{"compound": "gaseous TiCl2(OH)2", "system": "name: dichlorodihydroxotitanium", "method": "ωB97M-V without VV10//ωB97X-D3(BJ)", "μ [D]": 3.22}
{"compound": "neutral Si atom interacting with a neutral Tl atom in vacuum", "system": "for the lowest state found, signed by the polarity of the thallium end", "method": "scalar-relativistic r2SCAN", "dipole moment at a separation of 0.25 Å [D]": 0.23, "dipole moment at a separation of 0.3 Å [D]": 1.23, "dipole moment at a separation of 0.35 Å [D]": 2.72, "dipole moment at a separation of 0.4 Å [D]": 3.59, "dipole moment at a separation of 0.45 Å [D]": 3.73, "dipole moment at a separation of 0.5 Å [D]": 2.53}
{"compound": "gaseous Sc(OiPr)3", "method": "PBE0-D3(BJ)", "electric dipole moment [D]": 0.18, "ε_HOMO [eV]": -7.13, "calculated H-L gap [eV]": 5.83, "zero-point correction [kJ/mol]": 769.5, "standard molar entropy S°_m(298 K) [J/(mol K)]": 619, "harmonic wavenumber of the strongest infrared band [1/cm]": 1209}
{"compound": "neutral Ni atom interacting with a neutral Mo atom in vacuum", "system": "for the lowest state found, signed by the polarity of the molybdenum end", "method": "scalar-relativistic r2SCAN", "dipole moment at a separation of 2 Å [D]": 1.30, "dipole moment at a separation of 2.2 Å [D]": 1.38}
{"compound": "gaseous SiH3(NHiPr)", "method": "PBE0-D3(BJ)", "electric dipole moment [D]": 1.26, "ε_HOMO [eV]": -6.77, "calculated H-L gap [eV]": 6.54, "zero-point correction [kJ/mol]": 355.5, "standard molar entropy S°_m(298 K) [J/(mol K)]": 360, "harmonic wavenumber of the strongest infrared band [1/cm]": 962}
{"compound": "gaseous PtH(CH3)(cod)", "system": "cod: 1,5-cyclooctadiene", "method": "ωB97X-D3(BJ)", "dipole moment μ [D]": 4.08}
{"compound": "neutral Na atom interacting with a neutral Sn atom in vacuum", "system": "for the lowest state found, signed by the polarity of the tin end", "method": "scalar-relativistic r2SCAN", "dipole moment at a separation of 2 Å [D]": -4.36, "dipole moment at a separation of 2.2 Å [D]": -5.13, "dipole moment at a separation of 2.4 Å [D]": -5.78}
{"compound": "gaseous InH2(NHMe)", "method": "PBE0-D3(BJ)", "electric dipole moment [D]": 0.39, "ε_HOMO [eV]": -6.34, "calculated H-L gap [eV]": 5.19, "zero-point correction [kJ/mol]": 171.5, "standard molar entropy S°_m(298 K) [J/(mol K)]": 318, "harmonic wavenumber of the strongest infrared band [1/cm]": 1845}
{"compound": "an isolated pair of neutral K and Tl atoms", "system": "lowest electronic state found, positive if the Tl end is positive", "method": "scalar-relativistic r2SCAN", "dipole moment at a separation of 1.3 Å [D]": -5.75, "dipole moment at a separation of 1.4 Å [D]": -6.28, "dipole moment at a separation of 1.5 Å [D]": -6.61, "dipole moment at a separation of 1.6 Å [D]": -6.79, "dipole moment at a separation of 1.8 Å [D]": -6.90, "dipole moment at a separation of 2 Å [D]": -6.92}
{"compound": "gaseous Cu(hfac)2(thf)", "system": "hfac: hexafluoroacetylacetonato, thf: tetrahydrofuran", "method": "PBE0-D3(BJ)", "electric dipole moment [D]": 3.11, "ε_HOMO [eV]": -7.79, "calculated H-L gap [eV]": 4.80, "zero-point correction [kJ/mol]": 667.8, "standard molar entropy S°_m(298 K) [J/(mol K)]": 844, "harmonic wavenumber of the strongest infrared band [1/cm]": 1203}
{"compound": "gaseous IBr", "system": "name: iodine monobromide", "method": "ωB97M-V without VV10//ωB97X-D3(BJ)", "μ [D]": 0.63}
{"compound": "gaseous Si(vinyl)2", "system": "name: divinylsilicon", "method": "ωB97M-V without VV10//ωB97X-D3(BJ)", "μ [D]": 1.20}
{"compound": "gaseous Si(OEt)3", "system": "name: triethoxosilicon", "method": "ωB97M-V without VV10//ωB97X-D3(BJ)", "μ [D]": 0.24}
{"compound": "gaseous Cr(CO)5(PMe3)", "method": "PBE0-D3(BJ)", "electric dipole moment [D]": 5.57, "ε_HOMO [eV]": -6.53, "calculated H-L gap [eV]": 5.62, "zero-point correction [kJ/mol]": 416.9, "standard molar entropy S°_m(298 K) [J/(mol K)]": 585, "harmonic wavenumber of the strongest infrared band [1/cm]": 2050}
{"compound": "gaseous W(tBu)Cl5", "system": "name: (tert-butyl)pentachlorotungsten", "method": "ωB97M-V without VV10//ωB97X-D3(BJ)", "μ [D]": 3.59}
{"compound": "neutral Ag atom interacting with a neutral Te atom in vacuum", "system": "for the lowest state found, signed by the polarity of the tellurium end", "method": "scalar-relativistic r2SCAN", "dipole moment at a separation of 2.4 Å [D]": -3.34}
{"compound": "neutral Si atom interacting with a neutral Ru atom in vacuum", "system": "for the lowest state found, signed by the polarity of the ruthenium end", "method": "scalar-relativistic r2SCAN", "dipole moment at a separation of 0.5 Å [D]": 0.31, "dipole moment at a separation of 0.6 Å [D]": 2.88, "dipole moment at a separation of 0.7 Å [D]": 2.81, "dipole moment at a separation of 0.8 Å [D]": 2.96, "dipole moment at a separation of 0.9 Å [D]": 1.95, "dipole moment at a separation of 1 Å [D]": 2.85}
{"compound": "gaseous IrH2Cl", "system": "name: chlorodihydridoiridium", "method": "ωB97M-V without VV10//ωB97X-D3(BJ)", "μ [D]": 2.76}
{"compound": "gaseous [InH2F]2", "method": "PBE0-D3(BJ)", "electric dipole moment [D]": 0.01, "ε_HOMO [eV]": -8.55, "calculated H-L gap [eV]": 7.44, "zero-point correction [kJ/mol]": 77.7, "standard molar entropy S°_m(298 K) [J/(mol K)]": 360, "harmonic wavenumber of the strongest infrared band [1/cm]": 1901}
{"compound": "gaseous Co(CH3N(CH2)CH2CH2N(CH3)CH3)Cl2", "method": "ωB97X-D3(BJ)", "remark": "spin-contaminated", "dipole moment μ [D]": 9.77}
{"compound": "gaseous Ta(iPr)F4", "system": "name: tetrafluoro(isopropyl)tantalum", "method": "ωB97M-V without VV10//ωB97X-D3(BJ)", "μ [D]": 2.38}
{"compound": "gaseous Mo(CO)3(NH3)", "system": "name: amminetricarbonylmolybdenum", "method": "ωB97M-V without VV10//ωB97X-D3(BJ)", "μ [D]": 9.58}
{"compound": "gaseous Si(NMe2)4", "system": "name: tetrakis(dimethylamino)silane", "method": "ωB97M-V without VV10//ωB97X-D3(BJ)", "μ [D]": 0.00}
{"compound": "gaseous HfEt4", "method": "PBE0-D3(BJ)", "electric dipole moment [D]": 0.00, "ε_HOMO [eV]": -6.73, "calculated H-L gap [eV]": 6.16, "zero-point correction [kJ/mol]": 661.3, "standard molar entropy S°_m(298 K) [J/(mol K)]": 564, "harmonic wavenumber of the strongest infrared band [1/cm]": 3020}